First-principles data

The band of the scissor of OH2 bonded to Mg (one mode per cell) at the reacting site before the step Mg-O-H* + Hf(NMe2)4 → Mg-O-Hf(NMe2)3* + HNMe2 (earlier: MgCp2 binds at O-H and loses Cp as CpH, then H2O replaces the grafted group's Cp with OH, releasing CpH) on α-cristobalite SiO2(101) with 4.9 single silanols per nm² (1.6 nm² cell) was studied in GGA-PBEsol (remark: such values missed their lab check in r2SCAN+rVV10; other bonds also changed, which the equation doesn't show), where its vibrational frequency in the harmonic approximation equals 1574 cm-1.